According to r2SCAN+rVV10, Fm-3m TaN(100) covered by P6/mmm YSi₂(10-10) has a work of separation (WoS) of 1.87 J/m^2, a smallest cross-interface atomic separation of 2.34 Å and a contact potential difference (CPD) of 1.43 eV.